Q: What does HSE give for a (0001)-oriented slab of HfTa2Nb2 (≈10-Å-thick layer, indices in the ordered crystal's lattice basis)?
A: The calculated band gap Eg is 0.0 eV.

Q: What does r²SCAN give for a neutral ruthenium monovacancy (site 2 of 2) in Sr2Ru3O8 [C2/m, no. 12] (26 atoms per supercell) (remark: doubtful)?
A: The mean outward relaxation of the nearest neighbours around the defect is 0.296 Å and the maximum change in position of a host atom is 0.447 Å.